Simulation summary

Compound, Space group, Case, Method, Remark, Result
bare monoclinic HfO2(-111), -, "surface Hf atom (bonded to 6 O, and to C of the adsorbate; 0.9 Å below the adsorbate-free surface's top heavy atom) beside intact adsorbed AlMe2(OiPr), coverage 0.76 per nm²", r²SCAN ΔSCF on r²SCAN+rVV10 geometries, "its lab check passed, but had no case like this; its calibration, in a metal, may not carry over; less sure for a transition metal in a compound", "Hf 4f7/2 BE (vs. E_vac of the adsorbate-free surface, one-point calibration to experiment) 21.76 eV"
alpha-cristobalite SiO2 (101) surface carrying 4.9 × 10¹⁴ single silanols/cm², -, "band of the C-O stretch of CO bonded to Ru (the higher in wavenumber of 2 such; one mode per cell) at the reacting site after the step Ru(chd)(CO)3 → Ru(chd)(CO)2* + CO (chd = 1,3-cyclohexadiene), 1.6 nm² surface cell", rev-vdW-DF2, such values missed their lab check in r2SCAN+rVV10; the product may have lower forms, harmonic frequency ω 1942 cm-1
amorphous Si3N4 with 4.3 NH2 and 4.3 NH per nm², -, "etch step (*N)3Si(NH2) + HF(g) → (*N)3SiF + NH3(g) (HF replacing NH2, with a neighbouring group of the surface as the proton's relay), at the Si that starts bonded to N at 1.72, N at 1.75, N at 1.77 and N at 1.77 Å, whose 1.72 Å bond breaks, 1.16 nm² cell", r²SCAN+rVV10, "its edge-sharing tetrahedra may be unusually reactive; one patch of a glass that a learned potential made; one site of one small amorphous model; the surface is metastable, as it has a lower form", zero-point energy correction to the reaction energy from separated reactants to separated products 0.04 eV
La2Si2O7 glass, -, "reaction Si-O + HBr → Si-Br + H-O of one molecule with one Si-O bond, single site chosen for a low-energy product: bond length 1.7 Å, Si under attack with 4 O neighbors, departing O with 2 Si neighbors and a bond angle of 140°", rev-vdW-DF2 on r²SCAN+rVV10 geometries, the same calculation in r2SCAN+rVV10 missed its lab check on reaction energies; a learned potential made the glass; other bonds change too; the search is unsure in glasses with a metal; the molecule splits at another bond first, "ΔrE relative to the infinitely separated molecule and glass, negative if exoergic -0.48 eV"
CH on the Ni-terminated (100) surface of δ-Ni2Si (axes b < a < c) bearing 13.4 Si atoms per nm², -, supercell area of 1.05 nm², rev-vdW-DF2, this method missed its lab check on clean surfaces, formation energy relative to CH4(g) and H2(g) 0.71 eV; adsorption energy penalty vs. the clean surface (positive = weaker binding) -0.84 eV
PtAl2 (platinum dialuminide), "Fm-3m, cubic", "vacancies created by randomly removing Al atoms, Al-site fraction 9%, overall site fraction 5.8/100", PBEsol, "the lattice partly rebuilt itself on relaxing; a cell changed shape, which a film might not allow", N(EF) 0.37 states/(eV atom)
clean In0.25Ga0.75N(10-10), -, "reaction Ga(CH3)3(g) → Ga(CH3)2* + CH3* (dissociative adsorption; Ga(CH3)2 goes to the N atom and CH3 to the Ga atom) at two bonded surface atoms (bare Ga and bare N), 1.39 nm² cell", rev-vdW-DF2//r²SCAN+rVV10, not checked against measurements; one random arrangement of the alloy, E_ads of the unreacted molecule (negative = bound) -1.51 eV; product energy referenced to the separated reactants -2.27 eV
NbAl3 (niobium trialuminide), "I4/mmm, tetragonal", "D0₂₂, [100] uniaxial-stress tension (transverse and shear stresses zero)", RPBE, past the first instability in r2SCAN, true axial stress σt under 14.6% tensile strain 20.6 GPa; true axial stress σt under 15% tensile strain 20.4 GPa; true axial stress σt under 15.6% tensile strain 20.1 GPa; true axial stress σt under 16.2% tensile strain 19.2 GPa; true axial stress σt under 17.5% tensile strain 2.04 GPa
intergranular diffusion of ruthenium along the Σ5(310)[001] symmetrical tilt boundary of bcc molybdenum, -, -, RPBE, the same calculation in r2SCAN missed its lab check, E(substitutional Ru) − E(most stable Ru state there) 0.00 eV; relative stability of the Ru interstitial/interstitialcy (energy above the lowest-energy Ru state there) 1.44 eV
a-InGaZnO (In:Ga:Zn = 3:2:1), -, "O atom (bonded to 2 In and 1 Zn; 3.87 Å from the defect) at interstitial H (charge -1; as H on metal; nearest metals Zn at 1.8 Å, In at 1.9 Å, Ga at 2.6 Å, Ga at 3.0 Å and In at 3.0 Å)", r²SCAN, "such values missed their lab check; a learned potential made the glass; usually not the lowest form at this charge; the sign means little, as η is near 1", ¹⁷O NMR quadrupolar coupling parameter C_Q -3.86 MHz; quadrupolar asymmetry parameter ηQ 0.97
"erbium-doped Hf0.5Zr0.5O2 in the polar Pca2_1 phase, Er on 6.25% of cation sites with compensating V_O on 1.56% of O sites", -, "ε = +2% (biaxial), (111) film, Hf15Zr15Er2O63 SQS supercell, uniform P reversal, oxygen moving across the cation planes via a Pbcm structure", HSE06 on r²SCAN+rVV10 geometries, 4f levels left out, calculated electronic band gap (at the transition state) 4.91 eV
"NH2/H-terminated AlN(10-10) (one NH2 on each surface Al, one H on each surface N)", -, "band of the bend of NH bonded to three Al (the 2nd highest in wavenumber of 4 such; one mode per cell) at the reacting site before the step N-H* + N-Hf(NH2)3* → (N)2Hf(NH2)2* + NH3 (earlier: HfCl4 binds at N-H and loses Cl as HCl, then NH3 replaces the grafted group's Cl with NH2, releasing HCl (three times)), 0.9 nm² surface cell", rev-vdW-DF2, not checked against measurements, per-cell infrared absorption intensity for light polarized normal to the surface 0.5 km/mol
amorphous oxide of Ga and Zn in the atomic ratio 1:1, -, "O atom (bonded to 1 Ga and 2 Zn at 1.81 to 2.03 Å), quenched structure 3, no defects", r²SCAN, such values missed their lab check; a learned potential made the glass, ¹⁷O NMR quadrupolar coupling parameter C_Q 4.45 MHz; quadrupolar asymmetry parameter ηQ 0.87
periclase (magnesium oxide), -, "Sc at the Mg position paired with Ti at the Mg position (Sc_{Mg}–Ti_{Mg}), charge +1, spin 1, about C2v symmetry, nucleus: Ti with 6 O at 2.13 to 2.16 Å, part of the defect and with the most spin", r²SCAN on HSE06 geometries, not checked against measurements, ⁴⁷Ti quadrupolar coupling constant -30.6 MHz
Ru at the Σ9 (114)[1-10] symmetric tilt grain boundary in bcc W, -, "substitutional (W replaced), solute loading 4.69 atoms per nm²", LAK + Landauer transport, the same calculation in r2SCAN missed its lab check on pure metals' clean boundaries; the functionals differ widely on the added resistance; may not be converged, ΔRA relative to the clean boundary -0.070 fΩ m²; area-normalized resistance 1.47 fΩ m²; mean reflection coefficient for electrons 53.0 %; Landauer conductance per unit area 0.3596 ×10¹⁵ S/m²
adsorbate-free ZrN(100), -, "ordered monolayer of the carboxylic acid C5H10O2 (R-COOH → RCOO* + ½ H2, R = butyl), 4.77 × 10¹⁴ molecules/cm², 1 per cell", r²SCAN+rVV10 on rev-vdW-DF2 geometries, this kind of calculation missed its lab check; such changes were mostly too negative, overlayer-induced change in work function ΔW 0.25 eV
Rh(acac)(CO)2 adsorbed on Rh(111) precovered with 7.6 CO per nm², -, "1.57 nm² cell, acac: acetylacetonate", rev-vdW-DF2, this method missed its lab check on clean surfaces, adsorbate binding energy (negative = attractive) -2.38 eV; adsorption energy penalty vs. the clean surface (positive = weaker binding) 0.89 eV
amorphous In-Ga-Zn oxide (In:Ga:Zn = 5:1:6), -, "O atom (of a hydroxyl; neighbours Zn at 2.07 Å (which has 4 O), In at 2.22 Å (6 O), In at 2.35 Å (6 O); H at 1.016 Å; 1.02 Å from the defect) at interstitial H (charge -1; as a hydroxyl; nearest metals Zn at 2.2 Å, Zn at 2.4 Å, In at 2.5 Å, Zn at 2.7 Å and In at 2.7 Å)", LAK on r²SCAN geometries, "such values missed their lab check; a learned potential made the glass; it may ionize in a larger cell; metals trap two of the electrons, and in HSE06 such forms are almost never as stable as charge +1", ¹⁷O NMR quadrupolar coupling parameter C_Q 3.60 MHz; quadrupolar asymmetry parameter ηQ 0.84
h-boron nitride, "P63/mmc, hexagonal", "Si at the B position paired with a H interstitial defect (Si_{B}–H_{i}), at the measured lattice, charge +1, spin 1/2, about Cs symmetry, nucleus: Si with 3 N at 1.69 to 1.80 Å, part of the defect and with the most spin", DD-PBE0 on HSE06 geometries, this charge is never the stable one, site spin magnetisation (Voronoi-cell integration) 0.579 electrons
gaseous MnF, -, name: manganese monofluoride, binary-encounter-Bethe (BEB) theory on G0W0 levels//ωB97X-D3(BJ), not checked against measurements, electron-impact total ionization cross section (TICS) at 70 eV 5.02 Å²; electron-impact total ionization cross section (TICS) at 100 eV 5.14 Å²; electron-impact total ionization cross section (TICS) at 200 eV 4.57 Å²; electron-impact total ionization cross section (TICS) at 500 eV 3.03 Å²; electron-impact total ionization cross section (TICS) at 1000 eV 1.94 Å²
Pd(111) (clean surface), -, "surface Pd atom (bonded to H and 9 Pd; level with the adsorbate-free surface's top heavy atom; one of 4 alike) beside reacted H2 (split into 2 × H (on Pd)), coverage 0.95 × 10¹⁴ cm⁻²", PBEsol ΔSCF on r²SCAN+rVV10 geometries, other products may be lower, "Pd 3d5/2 binding energy (referenced to the Fermi level, calibrated to one measured line) 335.00 eV; XPS chemical shift of Pd 3d5/2 from the substrate component -0.08 eV"
gaseous WF3Cl, -, name: chlorotrifluorotungsten, G0W0@ωB97X-D3(BJ)//ωB97X-D3(BJ), not checked against measurements; a ground state's spin is unsure, "ionization energy of occupied level 13, counted from the highest, degenerate levels grouped 37.6 eV"
antiparallel bilayer of WGe2N4 with its upper layer shifted 5/6 of the cell's long diagonal from AbBcBbA AcCbCcA stacking, -, "sites lettered from the bottom, anions in capitals, AbBcBbA BaAcAaB is at 1/3", r²SCAN+rVV10, not checked against measurements, relative energy with respect to AbBcBbA BaAcAaB stacking 78.25 meV per unit cell; interlayer gap Δz between the interfacial atomic planes 3.189 Å
the aqueous cleavage of the Si-N bond of Si(NHSiH3)(NH2)2-NH2 (a cluster model of silicon nitride) by H3PO4, -, "3 further explicit waters, etchant at 1 mol/L, associative path", ωB97M-V/C-PCM//B3LYP-D4, this method missed its lab check, "ΔG_IM4 relative to the sum of the isolated reactants (adduct, T = 25 °C) -30.3 kJ/mol; ΔG of the fifth intermediate (adduct) vs. separated reactants at 25 °C -91.1 kJ/mol"
"aqueous oxidation of the Si-Ge bond of SiH2-Ge on an edge of a ten-atom cage cut from silicon and capped with H, as on a (100) face, with Si elsewhere (a cluster model of SiGe) by H2O2", -, "stepwise oxidation mechanism, 3 additional explicit waters, etchant concentration 1 mol/L", PBE0-D3(BJ)/SMD//B3LYP-D4, this method missed its lab check; the change with temperature is unreliable; ωB97M-V's barriers for Ge and SiGe are far above those from measured etch rates, "log₁₀(k_TST/s⁻¹) per bond (80 °C, [etchant] = 1 M) -4.1"
Al(CH3)2Cl* → Al(CH3)Cl* + CH3* on CH3-precovered (7.8 nm⁻²) Al/Ir-terminated IrAl(110), -, supercell area of 1.02 nm², harmonic transition-state theory on r²SCAN+rVV10//rev-vdW-DF2, "the same calculation in rev-vdW-DF2 missed its lab check on clean surfaces' barriers; the barrier may be too high, as the path starts above the reactants' lowest state; a structure isn't fully relaxed; may be too fast, as any rise to the separated fragments isn't counted", "log₁₀ of the forward rate constant kf (s⁻¹) at 200 °C -11.4; log₁₀ of the forward rate constant kf (s⁻¹) at 300 °C -7.4; log₁₀ of the forward rate constant kf (s⁻¹) at 400 °C -4.6; log10 γ (reaction probability per gas-phase collision with the surface, no blocking by the layer, 300 °C) -18.5"
the gas-phase dissociative ionization e⁻ + SiCl3(iPr-amd) → SiCl2(iPr-amd)⁺ + Cl + 2 e⁻, -, "iPr-amd: N,N'-diisopropylacetamidinato", ωB97M-V//ωB97X-D3(BJ), not checked against measurements, minimum energy thermochemically required for the reaction at 0 K 9.08 eV
diamond cubic silicon, -, "substitutional Zn paired with an O interstitial defect (Zn_{Si}–O_{i}), spin magnetic moments of 0 and 1 μB in charge states 0 and -1, respectively, metastable in charge state 0", r²SCAN, such values missed their lab check, full width at half maximum of the emission band at 0 K for hole capture at charge -1 0.10 eV
3C-SiC, F-43m, "Mg on Si's site, 3C polytype, charge +1, spin 3/2, about Td symmetry, nucleus: Si with 4 C at 1.88 Å, 4.61 Å from the atom with the most spin, mean of 12 alike", HSE06, the isotropic part lacks core polarization, smallest-magnitude principal value of the ²⁹Si hyperfine tensor 0.42 MHz; ²⁹Si hyperfine parameter A2 (principal values ordered by magnitude) 0.49 MHz; ²⁹Si principal hyperfine coupling constant of largest magnitude -0.79 MHz
second transition state in the aqueous oxidation of the Si-H bond of Si(SiH3)2F-H (a cluster model of silicon) by peracetic acid with HF, -, "3 further explicit waters, etchant at 1 mol/L, its parts already together, multistep oxidation; at this point: H-O forms, Si-H breaks, O-O breaks and 2 H transfers", B3LYP-D4/C-PCM, -, length of the Si–H bond to the leaving group 1.591 Å; imaginary frequency magnitude 553 cm-1
wurtzite gallium nitride, -, "Cd at the Ga position paired with Mn at the Ga position (Cd_{Ga}–Mn_{Ga}), charge +1, spin 1, about Cs symmetry, nucleus: Ga with 4 N at 1.88 to 2.05 Å, 3.26 Å from the atom with the most spin, mean of 2 alike", DD-PBE0 on HSE06 geometries, -, ⁶⁹Ga quadrupole coupling constant 28.7 MHz; site spin magnetisation (Voronoi-cell integration) 0.007 electrons
a-Ta2O5 with OH coverage of 4.7 nm⁻², -, "C atom (in C9H21O3Ti; bonded to H, O and 2 C; one of 3 alike) of the adsorbed product of the step O-H* + Ti(OiPr)4 → O-Ti(OiPr)3* + iPrOH, coverage 0.79 × 10¹⁴ cm⁻²", r²SCAN ΔSCF on r²SCAN+rVV10 geometries, "not checked against measurements; one small patch, and a learned potential made the glass; the surface is metastable, as it has a lower form; the product may have lower forms", "core-level C 1s binding-energy shift (relative to C bonded to H, O and 2 C in gaseous Ti(OiPr)4) -0.75 eV; initial-state part of the C 1s shift (relative to C bonded to H, O and 2 C in gaseous Ti(OiPr)4) 0.17 eV; final-state (screening) part of the C 1s shift (relative to C bonded to H, O and 2 C in gaseous Ti(OiPr)4) -0.92 eV"